Simulation summary

[r²SCAN+rVV10] (0001)-oriented wurtzite AlN between short-circuited (110)-oriented RuAl electrodes, 8 cation planes thick, CsCl-type RuAl strained to fit the film, abrupt single-domain model, polarized from bottom to top, with one N vacancy in the outermost layer at the bottom interface, one per 83 Å², neutral cell, planes counted from the interface that the polarization points away from (remark: not checked against measurements; the electrode is strained by up to 6.2%; an electrode reconstructed): defect-induced band shift relative to the Fermi level in cation plane 1 = 0.00 eV, defect-induced band shift relative to the Fermi level in cation plane 2 = 0.02 eV, defect-induced band shift relative to the Fermi level in cation plane 3 = 0.03 eV, defect-induced band shift relative to the Fermi level in cation plane 4 = 0.04 eV, defect-induced band shift relative to the Fermi level in cation plane 5 = 0.05 eV, defect-induced band shift relative to the Fermi level in cation plane 6 = 0.06 eV